Simulation summary

Task: estimate the RPBE on rescaled r2SCAN geometries result for an isolated [10-10] wire in vacuum, 0.79 nm in diameter, of Al3Ir [P6_3/mmc, hexagonal] (24 atoms per repeat, as Al18Ir6, 300 K, current along the wire) (remark: not checked against measurements).
Answer: ballistic conductance Gb 3.73 G₀, area-specific ballistic conductance G_bal/A 0.570 ×10¹⁵ S/m², area-normalized ballistic conductance relative to bulk 2.24 and electrical conductivity normalized to the bulk value for the same constant relaxation time 1.50

Q: What does PBEsol + non-self-consistent spin-orbit coupling on rescaled r2SCAN geometries give for an isolated [001] wire in vacuum, 0.77 nm in diameter, of Pt2Si [I4/mmm, tetragonal] (18 atoms per repeat, as Pt12Si6, 300 K, current along the wire) (remark: not checked against measurements; run without spin, though it may be magnetic)?
A: The ballistic Landauer conductance at μ − EF = -0.2 eV is 0.410 G₀, the ballistic Landauer conductance at μ − EF = -0.1 eV is 1.75 G₀, the ballistic Landauer conductance at μ − EF = +0.1 eV is 2.30 G₀ and the ballistic Landauer conductance at μ − EF = +0.2 eV is 1.97 G₀.

Q: What does RPBE on rescaled r2SCAN geometries give for an isolated [10-10] wire in vacuum, 0.48 nm in diameter, of Re [P6_3/mmc, hexagonal] (6 atoms per repeat, 300 K, current along the wire) (remark: not checked against measurements; functionals differ widely on its moments)?
A: The ballistic Landauer conductance at μ − EF = -0.2 eV is 2.18 G₀, the ballistic Landauer conductance at μ − EF = -0.1 eV is 2.01 G₀, the ballistic Landauer conductance at μ − EF = +0.1 eV is 1.03 G₀ and the ballistic Landauer conductance at μ − EF = +0.2 eV is 1.00 G₀.

Task: estimate the PBEsol on rescaled r2SCAN geometries result for an isolated [100] wire in vacuum, 2.03 nm in diameter, of TiSi2 [Fddd, orthorhombic] (with a the shortest axis and c the longest, 111 atoms per repeat, as Ti37Si74, 300 K, current along the wire) (remark: not checked against measurements).
Answer: ballistic conductance Gb 19.9 G₀, area-specific ballistic conductance G_bal/A 0.479 ×10¹⁵ S/m², area-normalized ballistic conductance relative to bulk 0.712 and electrical conductivity normalized to the bulk value for the same constant relaxation time 0.393

Q: What does r²SCAN give for a free-standing 0.94 nm diameter [100] nanowire of Al3Zr [I4/mmm] (D023 structure, 16 atoms per repeat, as Al12Zr4, 300 K, current along the wire) (remark: not checked against measurements; magnetic here, unlike the bulk, perhaps spuriously; its moments gain little, and may vanish with more k-points)?
A: The ballistic Landauer conductance at μ − EF = -0.2 eV is 4.60 G₀, the ballistic Landauer conductance at μ − EF = -0.1 eV is 4.04 G₀, the ballistic Landauer conductance at μ − EF = +0.1 eV is 5.16 G₀ and the ballistic Landauer conductance at μ − EF = +0.2 eV is 5.34 G₀.

Q: What does RPBE on rescaled PBEsol geometries give for an isolated [110] wire in vacuum, 0.87 nm in diameter, of Ni [Fm-3m, cubic] (14 atoms per repeat, 300 K, current along the wire) (remark: not checked against measurements)?
A: The ballistic Landauer conductance at μ − EF = -0.2 eV is 12.6 G₀, the ballistic Landauer conductance at μ − EF = -0.1 eV is 11.6 G₀, the ballistic Landauer conductance at μ − EF = +0.1 eV is 12.8 G₀ and the ballistic Landauer conductance at μ − EF = +0.2 eV is 11.2 G₀.

Q: What does r²SCAN give for a free-standing 0.43 nm diameter [100] nanowire of TaN [Fm-3m] (6 atoms per repeat, as Ta3N3, 300 K, current along the wire) (remark: not checked against measurements)?
A: The ballistic conductance Gb is 2.20 G₀, the area-specific ballistic conductance G_bal/A is 1.17 ×10¹⁵ S/m², the area-normalized ballistic conductance relative to bulk is 0.790 and the electrical conductivity normalized to the bulk value for the same constant relaxation time is 0.496.

Q: What does RPBE on rescaled r2SCAN geometries give for an isolated [100] wire in vacuum, 0.63 nm in diameter, of Ru2Al3 [I4/mmm, tetragonal] (7 atoms per repeat, as Al4Ru3, 300 K, current along the wire) (remark: not checked against measurements; its moments gain little, and may vanish with more k-points)?
A: The ballistic conductance Gb is 3.53 G₀, the area-specific ballistic conductance G_bal/A is 0.866 ×10¹⁵ S/m², the area-normalized ballistic conductance relative to bulk is 1.81, the electrical conductivity normalized to the bulk value for the same constant relaxation time is 0.899 and the relative contribution of the majority spin channel to the total ballistic conductance is 40 %.

Task: estimate the PBEsol on rescaled r2SCAN geometries result for an isolated [100] wire in vacuum, 0.82 nm in diameter, of HfSi2 [Cmcm, orthorhombic] (12 atoms per repeat, as Hf4Si8, 300 K, current along the wire) (remark: not checked against measurements; partly reconstructed from the ideal cut).
Answer: ballistic conductance Gb 3.30 G₀, area-specific ballistic conductance G_bal/A 0.487 ×10¹⁵ S/m², area-normalized ballistic conductance relative to bulk 1.30 and electrical conductivity normalized to the bulk value for the same constant relaxation time 0.555